According to r²SCAN, LaNdRhIrO6 (space group #8) has an energy of formation of -2.25 eV per atom.

At the r²SCAN level, NaCl-type chromium monotelluride shows an energy of formation of -0.36 eV per atom.

According to r²SCAN, Ag2Be6GaAlO10 (space group #164) has an energy of formation of -2.46 eV per atom.

According to r²SCAN, tungsten disilicide (space group #66) has an energy of formation of -0.27 eV per atom. Measurements on WSi2 (I4/mmm) find a formation enthalpy of -0.317 eV/atom.

According to r²SCAN, Ag5Au5Ga2Al33N35 (space group #156) has an energy of formation of -1.36 eV per atom.

According to r²SCAN, Ni4Be2Si (space group I4/mmm) has an energy of formation of -0.36 eV per atom.

According to r²SCAN, Nb2Co3Sn2 (space group R3m) has an energy of formation of -0.15 eV per atom.

At the r²SCAN level, Mo4Al3Ge5 (space group #1) shows an energy of formation of -0.22 eV per atom.

At the r²SCAN level, Pt2Nb3O7 (space group #51) shows an energy of formation of -2.28 eV per atom.

According to r²SCAN, FeSi-type osmium monosilicide (space group #198) has an energy of formation of -0.38 eV per atom. Experiment gives it a formation enthalpy of -65.2 kJ/mol (298 K).

According to r2SCAN+rVV10, LiHf4S7 (space group #160) has an energy of formation of -1.72 eV per atom.

According to r²SCAN, Ti6InSb (space group #200) has an energy of formation of -0.32 eV per atom.

According to r²SCAN, Pt8Si3B (space group #8) has an energy of formation of -0.64 eV per atom.

At the r²SCAN level, LiCoB4 (space group Pbam) shows an energy of formation of -0.15 eV per atom.

At the r2SCAN+U level, Bi2CoPdO5 (space group P2/m) shows an energy of formation of -1.09 eV per atom.

At the SCAN level, BaLaSn2SiP3S12 (space group #1) shows an energy of formation of -0.96 eV per atom.

According to r²SCAN, MgCoGe (space group #129) has an energy of formation of -0.21 eV per atom.

At the r²SCAN level, Pa3Tc2CoSn3 (space group #189) shows an energy of formation of -0.37 eV per atom.

At the r2SCAN+rVV10 level, PbSeO3 (space group R3m) shows an energy of formation of -1.12 eV per atom. Experiment gives PbSeO3 (monoclinic, P21/m) a formation enthalpy of -537.6 kJ/mol, or -1.114 eV/atom (298 K).

At the HSE level, K8Bi3Ta5O24 (space group #160) shows an energy of formation of -2.09 eV per atom.

According to r²SCAN, LuScAl2O6 (space group #26) has an energy of formation of -3.58 eV per atom.

According to r2SCAN+rVV10, LiMg2Bi2 (space group #164) has an energy of formation of -0.30 eV per atom.

According to r²SCAN, NiAs-type scandium monotelluride has an energy of formation of -1.34 eV per atom.

According to r²SCAN, Ba4Al6O13 (space group #217) has an energy of formation of -3.26 eV per atom.